Computed values

At the r2SCAN+rVV10 level, Cd₄SeS₃ (P4̄3m) shows an average volume per atom of 26 Å³ per atom.
At the r²SCAN level, the aluminum(111) surface (Fm3̄m) shows a workfunction of 4.1 eV. Measurements on it find a work function of 4.3 eV (single crystal, (111) face).
At the the study of adsorption in HSE06 (starting from r2SCAN's structures) level, the BaPd₅Sn₃(001) surface (Cmcm) shows a hydrogen adsorption energy calculated with the HSE06 hybrid functional of -0.468 eV, a ΔE_ads(CO) at the HSE06 level of -1.27 eV and a HSE06 adsorption energy difference E_ads(H) − E_ads(CO) of 0.80 eV.
At the a fit to the RPA's screening (on r2SCAN's bands) level, Ca4Ta2O9 (P-3c1) shows a range-separation parameter of the model dielectric function of 1.41 Å⁻¹.
At the r²SCAN level, Ti₆GeN (R3̄m) shows an average volume per atom of 15 Å³ per atom.
According to r2SCAN+rVV10, scheelite-type barium tungstate (I4₁/a) has an average volume per atom of 17 Å³ per atom.
At the r²SCAN level, Sr₂₄Ca₇PdO₃₂ (R3m) shows an average volume per atom of 16 Å³ per atom.
At the r²SCAN level, Sc₆Ni₂Pd (P3̄m1) shows an area-averaged γ of the equilibrium crystal shape (ECS) of 1.43 J m-2, a fractional area of the dominant set of symmetry-equivalent faces on the Wulff polyhedron of 29 %, an equilibrium crystal shape (ECS) flatness of 1, an elongation of the equilibrium morphology of 1.01, an ECS sphericity of 0.96 and a 5 nm particle formation energy of -0.231 eV per atom.
According to r²SCAN, the L12 La₃In(111) surface (remark: on (111), O next to La, H to In and La) has a r2SCAN activation energy for dissociation of adsorbed H₂O of 0.22 eV, a r2SCAN dissociative adsorption energy of H₂O (adjacent fragments) of -2.69 eV and a transition-state (TS) energy for H₂O splitting at the r2SCAN level of -0.568 eV.
According to r²SCAN, the Y₂IrGe(001) surface (Amm2) has an E_surf of 1.0 J m-2.
According to r²SCAN, PbBi2S4 (Pnma) has a crystal density of 6.85 g/cm^3, a decomposition energy (negative if stable) of 0 meV/atom and an energy of cohesion of 3.24 eV per atom. In experiments on it, the density is 7.04 g/cm³ (galenabismuthite, 298 K).
At the HSE06 level, Ge4SiS6 (Cc) shows a computed direct gap E_g^dir of 2.31 eV.